{"formula": "ordered Hf0.5Zr0.5GeSb", "sg": "Imma, orthorhombic", "xc": "PET-OMAD-S (machine-learned potential)", "bulk modulus B0 [GPa]": 102}